Cu2ZnSnSe4 [Pmm2, #25], temperature: 600, doping: 20
functional: scattering in proportion to the density of states in r²SCAN with spin-orbit coupling
Seebeck coefficient with 10²⁰ electrons per cm³ at 600 K, with scattering in proportion to the density of states: -36 μV/K
Seebeck coefficient with 10²⁰ holes per cm³ at 600 K, with scattering in proportion to the density of states: -70 μV/K

Sr3H4S5 [P-3m1, #164]
functional: r²SCAN+rVV10
density-of-states mass of the electrons: 2.16 mₑ
electron mass in the lightest direction: 0.61 mₑ
electron mass in the heaviest direction: 4.88 mₑ
electrons' distance to the next band at their edge: 0.73 eV
density-of-states mass of the holes: 2.50 mₑ
hole mass in the lightest direction: 1.14 mₑ

Ca3AsCl3 [Pm-3m, #221]
functional: r²SCAN+rVV10
calculated band gap: 2.12 eV

BiCl3 [Cmcm, #63]
functional: r²SCAN
hole mass in the heaviest direction: 2.90 mₑ
holes' distance to the next band at their edge: 0.07 eV
electrons' least distance to the next band, among the states near their edge: 0.91 eV
holes' least distance to the next band, among the states near their edge: 0.00 eV
limited density-of-states mass of the electrons in r2SCAN: 0.66 mₑ